TaCo2Ag (space group Fm-3m), (110) surface, 4.3 Å film by EAM (force field) → E_surf 1.4 J/m^2
Ir2P, (111) film, about 10 Å thick, with Ru for the outermost Ir by r2SCAN → work function φ 4.7 eV
ordered Hf0.5Zr0.5N (space group I4_1/amd), neutral Zr-on-Hf antisite (Zr_Hf), 32-atom cell, chemical potentials of the pure elements by PET-OMat-S (machine-learned potential) → ΔEf 0.0 eV
CsK3Cl4 (space group C2/m), Rb substituting for Cs, 1 in 4 by PBE → substitution energy 0.0 eV
SrBaNb2O6 (strontium barium niobium oxide) (space group Fm-3m), neutral Sr self-interstitial (Sr_i), 30-atom simulation cell by PBE → maximum host-atom displacement 1.251 Å
Ru(0001) slab, 17.0-Å-thick slab by WC → calculated band-gap energy 0.0 eV; vs expt.: bulk Ru (hexagonal, P63/mmc): band gap 0 eV (a metal, no gap)
CsAg3S2 (cesium silver sulfide) (space group C2/m), Cl at the S position (Cl_S) (site 1 of 2), substituted fraction x = 1/12 by LDA (remark: doubtful) → calculated widest band gap in the vicinity of the Fermi level 0.240 eV
ordered Si0.5Ge0.5 (space group Pm) by PBE → mean separation ⟨d⟩ between germanium and its 4 closest neighbors 2.443 Å